Crystal & Symmetry & Method & Result \\
\hline
Ni3Al & Pmmn & DFT (r2SCAN) & per-atom electron population of the occupied Ni(3d) states 8.9; barycentre of the filled part of the Ni 3d band referenced to the Fermi energy -1.93 eV; per-atom electron population of the occupied Al(3p) states 2.5; barycentre of the filled part of the Al 3p band referenced to the Fermi energy -4.04 eV \\
Sc$_{12}$Ni$_6$Ge & Im$\bar{3}$ & DFT (r2SCAN) & DOS at the Fermi level 1.16 per eV per atom \\